Formula; System; Method; Result
second intermediate in the aqueous oxidation of the Si-Si bond of Si(SiH3)F2-SiH3 (a cluster model of silicon) by HO2⁻; "1 further explicit water, etchant at 1 mol/L, multistep oxidation; at this point: with the bond whole"; B3LYP-D4/C-PCM; Si–Si(leaving group) distance 2.372 Å
first transition state in the aqueous oxidation of the Si-Si bond of SiF-Si at a corner of a ten-atom cage cut from silicon and capped with H, as on a (111) face (a cluster model of silicon) by H2O2 with HCl; "3 further explicit waters, etchant at 1 mol/L, its parts already together, multistep oxidation; at this point: Si-O forms and H transfer"; B3LYP-D4/C-PCM; "Si–Si(leaving group) distance 2.369 Å; absolute value of the imaginary frequency 227 1/cm; Si-O distance (forming bond) 2.005 Å; angle between the incoming and leaving groups at the reaction center 84 degrees"
intermediate in the aqueous oxidation of the Si-Si bond of Si(OH)-Si at a corner of a ten-atom cage cut from silicon and capped with H, as on a (111) face (a cluster model of silicon) by H2O2 with F⁻; "3 further explicit waters, etchant at 1 mol/L, its parts already together, multistep oxidation; at this point: adduct"; B3LYP-D4/C-PCM; Si–Si(leaving group) distance 2.379 Å
the first intermediate in the aqueous cleavage of the Si-Si bond of SiH(SiH3)2-SiH3 (a cluster model of silicon) by OH⁻; "4 further explicit waters, etchant at 1 mol/L, associative path; at this point: adduct"; B3LYP-D4/C-PCM; "Si–Si(leaving group) distance 2.343 Å; Si–O distance to the incoming group 1.902 Å; angle θ between the newly formed bond and the bond to the leaving group (LG) 96 degrees"
first intermediate in the aqueous cleavage of the Si-Si bond of SiHF2-SiH3 (a cluster model of silicon) by F⁻ with NH4⁺; "3 further explicit waters, etchant at 1 mol/L, its parts already together, associative path; at this point: adduct"; B3LYP-D4/C-PCM; "Si–Si(leaving group) distance 2.380 Å; Si–O distance to the incoming group 2.113 Å; angle θ between the newly formed bond and the bond to the leaving group (LG) 88 degrees"
second transition state in the aqueous oxidation of the Si-Si bond of SiF3-SiH3 (a cluster model of silicon) by H2O2 with F⁻; "3 further explicit waters, etchant at 1 mol/L, its parts already together, multistep oxidation; at this point: Si-O forms and 2 H transfers"; B3LYP-D4/C-PCM; "Si–Si(leaving group) distance 2.397 Å; absolute value of the imaginary frequency 526 1/cm; Si-O distance (forming bond) 1.859 Å; angle between the incoming and leaving groups at the reaction center 86 degrees"